Calculated properties

the reaction CH3NC(CH3)(O)NCH3* → CH3NC(CH3)O* + CH3N* on Ru(10-11) | rev-vdW-DF2 | N-C distance in the transition state (breaking bond): 2.02 Å | magnitude of the transition state's imaginary frequency (rigid slab): 378 cm-1 | net Bader charge on the adsorbate in the transition state: -1.06 e | zero-point correction to the forward barrier: -0.09 eV
clean Si(001)-2×1, with its top three layers of Ge, reaction BH3(g) → BH2* + H* (dissociative adsorption) at the two atoms of one dimer (bare Ge and bare Ge), 2.36 nm² cell | rev-vdW-DF2//r2SCAN+rVV10 (remark: r2SCAN+rVV10 missed its lab check on barriers) | activation barrier (from the adsorbed state): 0.19 eV | transition-state energy (relative to the separated reactants): -0.98 eV | reverse barrier: 0.18 eV